Within r²SCAN, CaLa₄Y₃S₈ (R-3m) is found to have a Ca 3d PDOS at E_F (states/eV/Ca atom) of 0.25, a La 5d PDOS at E_F (states/eV/La atom) of 1.01, a La 4f PDOS at E_F (states/eV/La atom) of 0.21, an Y 4d PDOS at E_F (states/eV/Y atom) of 0.67 and a S 3p PDOS at E_F (states/eV/S atom) of 0.071.
Ca₂Pt₃As (R-3m) was studied in r²SCAN, where its Ca 3d PDOS at E_F (states/eV/Ca atom) equals 0.22, its Pt 5d PDOS at E_F (states/eV/Pt atom) equals 0.23, its As 4s PDOS at E_F (states/eV/As atom) equals 0.096 and its As 4p PDOS at E_F (states/eV/As atom) equals 0.26.
Within r²SCAN, SrAg₄Al₆ (P-6m2) is found to have a Sr 4d PDOS at E_F (states/eV/Sr atom) of 0.34, an Ag 4d PDOS at E_F (states/eV/Ag atom) of 0.040 and an Al 3p PDOS at E_F (states/eV/Al atom) of 0.27.
Y2PdGa (Amm2) was studied in r²SCAN, where its Y 4d PDOS at E_F (states/eV/Y atom) equals 0.76, its Pd 4d PDOS at E_F (states/eV/Pd atom) equals 0.15, its Ga 4s PDOS at E_F (states/eV/Ga atom) equals 0.020 and its Ga 4p PDOS at E_F (states/eV/Ga atom) equals 0.71.
VFePt (Cmcm) was studied in r²SCAN, where its V 3d PDOS at E_F (states/eV/V atom) equals 0.82, its Fe 3d PDOS at E_F (states/eV/Fe atom) equals 0.39 and its Pt 5d PDOS at E_F (states/eV/Pt atom) equals 0.29.
Pd₂Ag (C2/m) was studied in r²SCAN, where its Pd 4d PDOS at E_F (states/eV/Pd atom) equals 1.24 and its Ag 4d PDOS at E_F (states/eV/Ag atom) equals 0.087.
Within r²SCAN, Hf₂CoB₂ (P4/mbm) is found to have a Hf 5d PDOS at E_F (states/eV/Hf atom) of 0.42, a Co 3d PDOS at E_F (states/eV/Co atom) of 0.31 and a B 2p PDOS at E_F (states/eV/B atom) of 0.14.
Co₂PdZn₈ (Immm) was studied in r²SCAN, where its Co 3d PDOS at E_F (states/eV/Co atom) equals 0.90, its Pd 4d PDOS at E_F (states/eV/Pd atom) equals 0.13 and its Zn 3d PDOS at E_F (states/eV/Zn atom) equals 0.008.
Au2VBr6 (C2/c) was studied in r2SCAN+U+rVV10, where its Au 5d PDOS at E_F (states/eV/Au atom) equals 0.24, its V 3d PDOS at E_F (states/eV/V atom) equals 1.07 and its Br 4p PDOS at E_F (states/eV/Br atom) equals 0.17.
Within r²SCAN, Ca₄RhAg (C2/c) is found to have a Ca 3d PDOS at E_F (states/eV/Ca atom) of 0.41, a Rh 4d PDOS at E_F (states/eV/Rh atom) of 0.18 and an Ag 4d PDOS at E_F (states/eV/Ag atom) of 0.022.
Within r²SCAN, Ca2Ir2P (C2/c) is found to have a Ca 3d PDOS at E_F (states/eV/Ca atom) of 0.12, an Ir 5d PDOS at E_F (states/eV/Ir atom) of 0.36 and a P 3p PDOS at E_F (states/eV/P atom) of 0.23.
BaCu₅AgP₂ (P4/mmm) was studied in r²SCAN, where its Ba 5d PDOS at E_F (states/eV/Ba atom) equals 0.19, its Cu 3d PDOS at E_F (states/eV/Cu atom) equals 0.076, its Ag 4d PDOS at E_F (states/eV/Ag atom) equals 0.020 and its P 3p PDOS at E_F (states/eV/P atom) equals 0.25.
SrCaGa₂N₂ (P4mm) was studied in r²SCAN, where its Sr 4d PDOS at E_F (states/eV/Sr atom) equals 0.067, its Ca 3d PDOS at E_F (states/eV/Ca atom) equals 0.062, its Ga 4s PDOS at E_F (states/eV/Ga atom) equals 0.048, its Ga 4p PDOS at E_F (states/eV/Ga atom) equals 0.17 and its N 2p PDOS at E_F (states/eV/N atom) equals 0.18.
Within r²SCAN, HfPdGe (P2₁/m) is found to have a Hf 5d PDOS at E_F (states/eV/Hf atom) of 0.38, a Pd 4d PDOS at E_F (states/eV/Pd atom) of 0.13, a Ge 4s PDOS at E_F (states/eV/Ge atom) of 0.007 and a Ge 4p PDOS at E_F (states/eV/Ge atom) of 0.097.
Within r²SCAN, Mn₂CoGa (Imm2) is found to have a Mn 3d PDOS at E_F (states/eV/Mn atom) of 0.28, a Co 3d PDOS at E_F (states/eV/Co atom) of 0.26, a Ga 4s PDOS at E_F (states/eV/Ga atom) of 0.018 and a Ga 4p PDOS at E_F (states/eV/Ga atom) of 0.16.
Within r²SCAN, YAu (Cmcm) is found to have an Y 4d PDOS at E_F (states/eV/Y atom) of 0.98 and an Au 5d PDOS at E_F (states/eV/Au atom) of 0.042.
YPd3In2 (Pnma) was studied in r²SCAN, where its Y 4d PDOS at E_F (states/eV/Y atom) equals 0.50, its Pd 4d PDOS at E_F (states/eV/Pd atom) equals 0.17, its In 5s PDOS at E_F (states/eV/In atom) equals 0.052 and its In 5p PDOS at E_F (states/eV/In atom) equals 0.39.
Within r²SCAN, Li₂ZrAs₂ (P-3m1) is found to have a Zr 4d PDOS at E_F (states/eV/Zr atom) of 0.16, an As 4s PDOS at E_F (states/eV/As atom) of 0.001 and an As 4p PDOS at E_F (states/eV/As atom) of 0.046.
Within r²SCAN, Mg2SbSe (R-3m) is found to have a Sb 5s PDOS at E_F (states/eV/Sb atom) of 0.012, a Sb 5p PDOS at E_F (states/eV/Sb atom) of 0.93 and a Se 4p PDOS at E_F (states/eV/Se atom) of 0.019.
La₆Bi₃As₂Se (C2/m) was studied in r2SCAN+rVV10, where its Se 4p PDOS at E_F (states/eV/Se atom) equals 0.033.
Within r²SCAN, CaPd2SbH (Cmcm) is found to have a Ca 3d PDOS at E_F (states/eV/Ca atom) of 0.21, a Pd 4d PDOS at E_F (states/eV/Pd atom) of 0.24, a Sb 5s PDOS at E_F (states/eV/Sb atom) of 0.032, a Sb 5p PDOS at E_F (states/eV/Sb atom) of 0.55 and a H 1s PDOS at E_F (states/eV/H atom) of 0.036.
Within r²SCAN, Au₄Bi (Imma) is found to have an Au 5d PDOS at E_F (states/eV/Au atom) of 0.069, a Bi 6s PDOS at E_F (states/eV/Bi atom) of 0.030 and a Bi 6p PDOS at E_F (states/eV/Bi atom) of 0.45.
Within r²SCAN, PdIn₈Sn₂ (C2/m) is found to have a Pd 4d PDOS at E_F (states/eV/Pd atom) of 0.20, an In 5s PDOS at E_F (states/eV/In atom) of 0.12, an In 5p PDOS at E_F (states/eV/In atom) of 0.28, a Sn 5s PDOS at E_F (states/eV/Sn atom) of 0.075 and a Sn 5p PDOS at E_F (states/eV/Sn atom) of 0.31.
CuGa (Pnma) was studied in r²SCAN, where its Cu 3d PDOS at E_F (states/eV/Cu atom) equals 0.070, its Ga 4s PDOS at E_F (states/eV/Ga atom) equals 0.075 and its Ga 4p PDOS at E_F (states/eV/Ga atom) equals 0.24.